Simulation summary

anisotropic Eliashberg theory in PBEsol run on RhPdBe2 (Fm-3m) finished: superconducting temperature by anisotropic Eliashberg theory = 0.0 K
r2SCAN+rVV10 run on TlErTe2 (R-3m, rhombohedral) finished: density = 7.74 g/cm³, energy above competing phases = -52 meV/atom [experimental value: density 7.58 g/cm³ (α-NaFeO2 type, X-ray density)]
r2SCAN, of the electrons alone, at long wavelengths run on LiSbSe2 (Fd-3m, cubic) finished: refractive index = 3.494, birefringence = 0.000
r2SCAN run on Mg2CdIn (Fm-3m, cubic) finished: formation energy = -0.1 eV per atom